{"formula": "Si2Sb3AsO14", "sg": "P3", "xc": "r2SCAN", "remark": "doubtful: the cell and its end members may not have kept one structure", "enthalpy of mixing ΔH_mix from the P63/m end members SiSb2O7 and SiAs2O7 [meV/atom]": 9.843}
{"formula": "Si2SbAs3O14", "sg": "P3", "xc": "SCAN", "remark": "doubtful: it includes the strain energy of another functional's geometry", "enthalpy of mixing ΔH_mix from the P63/m end members SiSb2O7 and SiAs2O7 [meV/atom]": 9.618}